Calculated properties

## a free-standing (10-10) film of 6 cation layers cut from wurtzite (P63mc) ZnO, 2×1 cell, bare, doped with 1 In for Zn and 1 N for O per 34 Å² cell, dopants in the second cation layer
one-shot HSE06 on r²SCAN+rVV10 orbitals and geometries results
remark: not checked against measurements
solution energy (taking up bixbyite In2O3 and NH3 and giving off wurtzite ZnO and H2O): 1.860 eV per In